Formula & Case & Theory & Remark & Titanium–hydrogen bond length [Å] & Smallest bond length d(Ti–Si) [Å] & max. Ti-Si bond distance [Å] \\
\hline
bare TiSi2 (001) substrate (C54 phase) & surface Ti atom (bonded to H and 8 Si; 0.1 Å below the adsorbate-free surface's top heavy atom) beside reacted HCl (split into Cl (on Ti) and H (on Si and Ti)), surface coverage 0.64 nm⁻² & r²SCAN+rVV10 & the thin slab distorts; the surface is metastable, as it has a lower form; includes a rearrangement of the slab; other products may be lower & 1.99 & 2.53 & 2.86 \\